Computed values

r²SCAN+rVV10 run on orthorhombic BeB2H6 in Ibam, no. 72 finished: electron effective mass = 0.81 m₀
r2SCAN run on orthorhombic Ru2GeAs in Pmc21, no. 26 finished: Ru 4d contribution to N(EF) in states per eV per Ru atom = 0.54, Ge 4s contribution to N(EF) in states per eV per Ge atom = 0.022, Ge 4p contribution to N(EF) in states per eV per Ge atom = 0.13, As 4s contribution to N(EF) in states per eV per As atom = 0.024, As 4p contribution to N(EF) in states per eV per As atom = 0.14
r²SCAN+rVV10 shifted to the HSE06 gap run on monoclinic C12H8Br2O2S in C2/c, no. 15 finished: refractive index at 589 nm for light polarized along b = 1.80, n (λ = 589 nm, E at 6° to c) = 1.88, n(589 nm) nearly ⊥ bc = 1.95
r²SCAN+rVV10 run on K3Bi2MnSe6 in C2/m finished: calculated bandgap = 0.00 eV
r2SCAN run on rhombohedral Mg4Pt2AgAu in R-3m, no. 166 finished: G = 34.2 GPa, Young's modulus E = 92.5 GPa, Poisson ratio = 0.35, density = 9.97 g/cc, bulk modulus = 106 GPa, Ranganathan–Ostoja-Starzewski anisotropy index = 4.5
HSE06 run on hexagonal Ba3MgRh2O9 in P63/mmc, no. 194 finished: calculated smallest valence-to-conduction band separation at the same k-point = 1.23 eV
r2SCAN run on monoclinic Ag3HgBr2F6 in C2/m, no. 12 finished: energy separation to the next valence band of the same spin = 0.21 eV
r2SCAN run on tetragonal Sm5Ir3 in P4/ncc, no. 130 finished: number of electrons in occupied 5d states per Sm atom = 2.1, occupied Sm 5d band centre relative to EF = -2.41 eV, number of electrons in occupied 5d states per Ir atom = 8.1, occupied Ir 5d band centre relative to EF = -2.61 eV
r2SCAN run on trigonal Fe2Ni in P-3m1, no. 164 finished: imaginary part of the dielectric constant due to interband transitions at 3 eV = 15, imaginary part of the dielectric constant due to interband transitions at 5 eV = 6.2
r2SCAN run on tetragonal YPdZnGa2 in I-4m2, no. 119 finished: heat of formation = -0.68 eV per atom
r2SCAN run on hexagonal PtV4S8 in P63/mmc, no. 194 finished: DOS at the Fermi level (SOC included) = 0.41 per eV per atom, cohesive energy with SOC = 4.57 eV per atom
r²SCAN+rVV10 run on triclinic C13H11BrO2S in P-1, no. 2 finished: heat of formation = -0.09 eV per atom
HSE06 run on tetragonal GdYO2Br2 in P4mm, no. 99 finished: calculated bandgap = 5.59 eV
r2SCAN run on rhombohedral Sr4Th3UN8 in R-3m, no. 166 finished: magnetic moment per atom = 0.08 Bohr magnetons per atom
r2SCAN run on hexagonal Nb2FeSi3 in P63/mmc, no. 194 finished: (ρλ)_max (worst transport axis) = 30.0 ×10⁻¹⁶ Ω m²
r2SCAN run on rhombohedral Sc4Rh2Zn in R-3m, no. 166 finished: Rh-site Vzz = 1.82 ×10²¹ V/m², η of the EFG at Rh = 0.00, Zn-site Vzz = -0.34 ×10²¹ V/m², η of the EFG at Zn = 0.00, absolute value of eQV_zz/h at the zinc nucleus = 0.993 MHz, frequency of the uppermost Zn NQR line = 0.298 MHz
r2SCAN run on tetragonal Ti8RhPd3 in P4/mmm, no. 123 finished: density of states at the Fermi level = 0.61 per eV per atom
r2SCAN run on tetragonal LaZn2PN4 in I-42m, no. 121 finished: m*_DOS (electrons) = 0.34 m₀, Nc at 300 K = 4.9e+18 cm⁻³, spacing of the two lowest CBs = 1.47 eV, hole effective mass = 0.89 m₀, hole DOS effective mass = 1.4 m₀, valence band effective density of states Nv at 300 K = 4.1e+19 cm⁻³
r2SCAN run on monoclinic Pd2Ag5 in C2/c, no. 15 finished: number of electrons in occupied 4d states per Pd atom = 9.5, occupied Pd 4d band centre relative to EF = -2.08 eV, number of electrons in occupied 4d states per Ag atom = 9.9, occupied Ag 4d band centre relative to EF = -4.56 eV
r2SCAN run on monoclinic Ti5VC6 in C2/m, no. 12 finished: imaginary part of the dielectric constant due to interband transitions at 3 eV = 18, imaginary part of the dielectric constant due to interband transitions at 5 eV = 11
r2SCAN run on monoclinic LiYbW2O8 in P2/c, no. 13 finished: elastic constant C46 = 14.8 GPa
r2SCAN run on Sc2ZrCo in Pnma finished: density of states at the Fermi level = 1.02 per eV per atom
r2SCAN run on Zr3Ti2Ga3 in P63/mcm finished: G = 75.9 GPa, Young's modulus E = 188 GPa, Poisson ratio = 0.24, density = 6.43 g/cc, bulk modulus = 117 GPa, Ranganathan–Ostoja-Starzewski anisotropy index = 0.13
r2SCAN run on AcIrZn in P63/mmc finished: unscreened Drude ħω_p = 4.15 eV, unscreened plasma energy (minimum over polarisation directions) = 4.09 eV, solar absorptance αs (opaque) = 42 %, luminous transmittance T_lum for a 10 nm thin film = 17 %, mean ε2 over 800–2500 nm (interband only, no Drude term) = 29